1. monoclinic MgB2Se3S (Cm, #8): r2SCAN+D3(BJ)-ATM (remark: doubtful: it includes the strain energy of another functional's geometry) mixing energy relative to MgB2S4 and MgB2Se4 in the I4/m structure 3.360 meV atom⁻¹